Computed values

| formula | space group | system | theory | remark | result |
|---|---|---|---|---|---|
| BaNdGaO4 | P212121, #19 | substitutional vanadium on the gallium site | HSE06 | 4f levels left out | (3-/2-) level relative to the valence band maximum 4.65 eV; (3-/2-) level's depth below the conduction band minimum 0.83 eV |
| Ag2Zr(SeO3)2F2 | Cmce, #64 | Al_Zr | HSE06 | further charges may be stable | acceptor ionization energy (1-/0) 0.65 eV; (1-/0) level's depth below the conduction band minimum 3.10 eV |
| ordered Hf0.5Zr0.5O2 | Pc, #7 | v_Hf–Si_Hf center, ordered alloy | PBE0 | the host may rearrange around Si_Hf–v_Hf(-1); Si_Hf–v_Hf(-4) may not be converged | (4-/1-) level relative to the valence band maximum 2.21 eV |
| Mg4Se3S | Pmn21 | F on S's site | HSE06 | - | (0/1+) level relative to the valence band maximum 3.03 eV; donor ionization energy (0/1+) 0.83 eV; acceptor ionization energy (1-/0) 3.29 eV; (1-/0) level's depth below the conduction band minimum 0.57 eV |
| chalcopyrite magnesium silicon diphosphide | - | Li_Mg | DD-RSH-CAM | further charges may be stable | acceptor ionization energy (1-/0) 0.48 eV; (1-/0) level's depth below the conduction band minimum 1.70 eV |
| lanthanum pyrosilicate (La2Si2O7) | P1, #1 | O_i | r2SCAN with HSE06 band edges | further charges may be stable | (1+/2+) level relative to the valence band maximum 0.48 eV; (1+/2+) level's depth below the conduction band minimum 5.68 eV; (0/1+) level relative to the valence band maximum 0.89 eV; donor ionization energy (0/1+) 5.27 eV; (2-/0) level relative to the valence band maximum 2.87 eV; (2-/0) level's depth below the conduction band minimum 3.29 eV |
| SrTiO3 | P4mm | interstitial Sr | HSE06 | further charges may be stable; By its imaginary polar vibration the perfect crystal would distort at 0 K, and these numbers are for the undistorted form | (1+/2+) level relative to the valence band maximum 3.36 eV; (1+/2+) level's depth below the conduction band minimum 0.00 eV; (0/1+) level relative to the valence band maximum 3.36 eV; donor ionization energy (0/1+) 0.00 eV |
| BiTa7O19 | P-6c2, #188 | H_i | HSE06 | - | (1-/1+) level relative to the valence band maximum 3.74 eV; (1-/1+) level's depth below the conduction band minimum 0.67 eV |
| β-Ga2O3 | C2/m | S on O's site next to Zn on Ga's site | PBE0 | S_O–Zn_Ga(+5) can rearrange into a lower defect; S_O–Zn_Ga(+5) has rearranged away from the named sites; S_O–Zn_Ga(+5) may not be converged; the host may rearrange around S_O–Zn_Ga(+5) | (3+/5+) level relative to the valence band maximum 1.82 eV |
| kesterite Cu2BeSnSe4 | - | Sb_Sn | r2SCAN with HSE06 band edges | - | (0/1+) level relative to the valence band maximum 0.64 eV; donor ionization energy (0/1+) 0.56 eV; acceptor ionization energy (1-/0) 1.11 eV; (1-/0) level's depth below the conduction band minimum 0.09 eV |
| ordered Cd0.25Zn0.75Se | P-4m2, #115 | H_i | DD-RSH-CAM | - | (1-/1+) level relative to the valence band maximum 2.03 eV; (1-/1+) level's depth below the conduction band minimum 0.67 eV |
| X2-Y2SiO5 | C2/c | N on O's site, site 8f at 0.09 0.5 0.14 | r2SCAN with HSE06 band edges | - | (2+/3+) level relative to the valence band maximum 0.63 eV; (2+/3+) level's depth below the conduction band minimum 5.88 eV; acceptor ionization energy (1-/0) 2.62 eV; (1-/0) level's depth below the conduction band minimum 3.89 eV |
| InSb2S4Cl | C2/m | In on Sb's site, site 4i at 0.45 0 0.22 | DD-RSH-CAM | further charges may be stable | (2-/0) level relative to the valence band maximum 1.64 eV; (2-/0) level's depth below the conduction band minimum 0.67 eV |
| Ba3(VO)2(PO4)4 | P-1, #2 | vanadium self-interstitial | HSE06 | further charges may be stable | (1+/2+) level relative to the valence band maximum 2.20 eV; (1+/2+) level's depth below the conduction band minimum 1.02 eV |
| CaZn2As2 | P-3m1, #164 | Zn_As | r2SCAN with HSE06 band edges | - | (0/1+) level relative to the valence band maximum 0.32 eV; donor ionization energy (0/1+) 0.97 eV; acceptor ionization energy (1-/0) 0.56 eV; (1-/0) level's depth below the conduction band minimum 0.72 eV; (2-/1-) level relative to the valence band maximum 0.93 eV; (2-/1-) level's depth below the conduction band minimum 0.36 eV |
| Ag2HgSiSe2S2 | Fmm2 | S vacancy | DD-RSH-CAM | further charges may be stable | (0/2+) level relative to the valence band maximum 0.73 eV; (0/2+) level's depth below the conduction band minimum 0.63 eV |
| Li2PdO2 | Immm, #71 | Pd_i | DD-RSH-CAM | - | (1+/2+) level relative to the valence band maximum 0.98 eV; (1+/2+) level's depth below the conduction band minimum 3.86 eV; (0/1+) level relative to the valence band maximum 2.69 eV; donor ionization energy (0/1+) 2.15 eV; acceptor ionization energy (1-/0) 3.25 eV; (1-/0) level's depth below the conduction band minimum 1.59 eV |
| zinc blende magnesium telluride | - | Cu_Mg | HSE06 | - | acceptor ionization energy (1-/0) 0.91 eV; (1-/0) level's depth below the conduction band minimum 2.42 eV |
| cuprite dicopper oxide | - | Na_Cu–Cl_O center | r2SCAN | Cl_O–Na_Cu(-1) has rearranged away from the named sites | (1-/1+) level relative to the valence band maximum 0.22 eV |
| ordered ZnSe0.5S0.5 | P3m1, #156 | Li_Zn, position 1a, x/a = 0, y/b = 0, z/c = 0 | DD-RSH-CAM | further charges may be stable | (1-/1+) level relative to the valence band maximum 0.20 eV; (1-/1+) level's depth below the conduction band minimum 3.09 eV |
| calcium selenogallate (CaGa2Se4) | Fddd, #70 | v_Ca, site 8b, x/a = 0.12, y/b = 0.12, z/c = 0.62 | r2SCAN with HSE06 band edges | - | (0/2+) level relative to the valence band maximum 0.58 eV; (0/2+) level's depth below the conduction band minimum 2.46 eV; acceptor ionization energy (1-/0) 0.67 eV; (1-/0) level's depth below the conduction band minimum 2.36 eV; (2-/1-) level relative to the valence band maximum 0.78 eV; (2-/1-) level's depth below the conduction band minimum 2.25 eV |
| Mg4ZrN4 | P-1, #2 | Li_Mg, Wyckoff position 2i (0.24, 1.0, 0.08) | r2SCAN with HSE06 band edges | further charges may be stable | acceptor ionization energy (1-/0) 0.70 eV; (1-/0) level's depth below the conduction band minimum 1.71 eV |
| Zr(PO4)F | C2/c, #15 | F_O, 8f lattice site located at 0.16, 0.01, 0.41 | HSE06 | - | (1-/1+) level relative to the valence band maximum 4.58 eV; (1-/1+) level's depth below the conduction band minimum 1.55 eV |
| CaCu2S2 | P-3m1, #164 | Cu_i | r2SCAN with HSE06 band edges | - | (0/1+) level relative to the valence band maximum 2.26 eV; donor ionization energy (0/1+) 0.16 eV; acceptor ionization energy (1-/0) 2.40 eV; (1-/0) level's depth below the conduction band minimum 0.02 eV |
| Ba2SrO3 | Immm, #71 | Dy_Sr | HSE06 | further charges may be stable; 4f levels left out | (0/1+) level relative to the valence band maximum 3.54 eV; donor ionization energy (0/1+) 0.00 eV |
| LuBiO3 | Pnma, #62 | Zr_Lu | r2SCAN with HSE06 band edges | - | (1-/1+) level relative to the valence band maximum 2.79 eV; (1-/1+) level's depth below the conduction band minimum 1.17 eV |
| TiO2-II | Pbcn | interstitial O | HSE06 | - | (0/2+) level relative to the valence band maximum 1.35 eV; (0/2+) level's depth below the conduction band minimum 2.84 eV; (2-/0) level relative to the valence band maximum 2.63 eV; (2-/0) level's depth below the conduction band minimum 1.56 eV |
| GaAl7O12 | R-3 | interstitial Al | r2SCAN with HSE06 band edges | - | (0/1+) level relative to the valence band maximum 7.35 eV; donor ionization energy (0/1+) 0.05 eV |
| HgCd2O3 | R-3m, #166 | v_Cd | r2SCAN with HSE06 band edges | further charges may be stable | (1-/2+) level relative to the valence band maximum 0.57 eV; (1-/2+) level's depth below the conduction band minimum 0.75 eV; (2-/1-) level relative to the valence band maximum 0.73 eV; (2-/1-) level's depth below the conduction band minimum 0.58 eV |
| ordered MgSe0.8S0.2 | Immm, #71 | Tb_Mg, Wyckoff position 4i (0, 0, 0.41) | r2SCAN with HSE06 band edges | 4f levels left out | (0/1+) level relative to the valence band maximum 2.68 eV; donor ionization energy (0/1+) 0.01 eV |
| 4H-carborundum | - | v_Si–Mg_Si center | HSE06 | Mg_Si–v_Si(+2) can rearrange into a lower defect; Mg_Si–v_Si can rearrange into a lower defect; at or just beyond a band edge in HSE06 | (1+/2+) level relative to the valence band maximum 0.00 eV; (1+/2+) level's depth below the conduction band minimum 3.14 eV |
| magnesium monoxide (MgO) | Fm-3m, #225 | Li_Mg–Al_Mg center | PBE0 | - | (0/1+) level relative to the valence band maximum 0.43 eV |